Calculated properties

Ga2TeSeS [Cc] by r²SCAN+rVV10 → mean phonon frequency ⟨ω⟩ for Ga atoms 171 cm⁻¹, mean phonon frequency ⟨ω⟩ for Te atoms 116 cm⁻¹, mean phonon frequency ⟨ω⟩ for Se atoms 151 cm⁻¹, mean phonon frequency ⟨ω⟩ for S atoms 233 cm⁻¹
Bi1 Mn2 O6 P1 [Pnma, No. 62] by r²SCAN+U → mean phonon frequency ⟨ω⟩ for Bi atoms 112 cm⁻¹, mean phonon frequency ⟨ω⟩ for Mn atoms 194 cm⁻¹, mean phonon frequency ⟨ω⟩ for P atoms 631 cm⁻¹, mean phonon frequency ⟨ω⟩ for O atoms 454 cm⁻¹
C8H12Br4 [P2_1/c, No. 14] by r²SCAN+rVV10 → mean phonon frequency ⟨ω⟩ for C atoms 804 cm⁻¹, mean phonon frequency ⟨ω⟩ for H atoms 1696 cm⁻¹, mean phonon frequency ⟨ω⟩ for Br atoms 101 cm⁻¹
Ni1 O6 Rh1 Te1 [P4_2nm, No. 102] by r²SCAN+U → mean phonon frequency ⟨ω⟩ for Ni atoms 244 cm⁻¹, mean phonon frequency ⟨ω⟩ for Rh atoms 272 cm⁻¹, mean phonon frequency ⟨ω⟩ for Te atoms 234 cm⁻¹, mean phonon frequency ⟨ω⟩ for O atoms 469 cm⁻¹
P1 S1 Tm1 [Pnma, No. 62] by r2SCAN meta-GGA → mean phonon frequency ⟨ω⟩ for Tm atoms 110 cm⁻¹, mean phonon frequency ⟨ω⟩ for P atoms 270 cm⁻¹, mean phonon frequency ⟨ω⟩ for S atoms 264 cm⁻¹
Ga1 O4 Pt1 [I4_1md, No. 109] by r2SCAN meta-GGA → mean phonon frequency ⟨ω⟩ for Pt atoms 211 cm⁻¹, mean phonon frequency ⟨ω⟩ for Ga atoms 220 cm⁻¹, mean phonon frequency ⟨ω⟩ for O atoms 500 cm⁻¹
Cd2 O1 S1 [I-42d, No. 122] by r2SCAN meta-GGA → mean phonon frequency ⟨ω⟩ for Cd atoms 108 cm⁻¹, mean phonon frequency ⟨ω⟩ for O atoms 389 cm⁻¹, mean phonon frequency ⟨ω⟩ for S atoms 246 cm⁻¹
NaZn13-type BaCu13 by r2SCAN meta-GGA → mean phonon frequency ⟨ω⟩ for Ba atoms 97 cm⁻¹, mean phonon frequency ⟨ω⟩ for Cu atoms 160 cm⁻¹
Ba2 Co1 In1 O5 [P2_1, No. 4] by r²SCAN+U → mean phonon frequency ⟨ω⟩ for Ba atoms 106 cm⁻¹, mean phonon frequency ⟨ω⟩ for Co atoms 234 cm⁻¹, mean phonon frequency ⟨ω⟩ for In atoms 159 cm⁻¹, mean phonon frequency ⟨ω⟩ for O atoms 356 cm⁻¹
Ca2 Ni3 O8 [C2/m, No. 12] by r²SCAN+U → mean phonon frequency ⟨ω⟩ for Ca atoms 239 cm⁻¹, mean phonon frequency ⟨ω⟩ for Ni atoms 362 cm⁻¹, mean phonon frequency ⟨ω⟩ for O atoms 479 cm⁻¹
Eu2 H4 Pd1 [Pnma, No. 62] by r2SCAN meta-GGA → mean phonon frequency ⟨ω⟩ for Eu atoms 83 cm⁻¹, mean phonon frequency ⟨ω⟩ for Pd atoms 103 cm⁻¹, mean phonon frequency ⟨ω⟩ for H atoms 777 cm⁻¹
Hg1 P1 Sb1 [P3m1, No. 156] by r²SCAN+rVV10 → mean phonon frequency ⟨ω⟩ for Hg atoms 53 cm⁻¹, mean phonon frequency ⟨ω⟩ for Sb atoms 103 cm⁻¹, mean phonon frequency ⟨ω⟩ for P atoms 211 cm⁻¹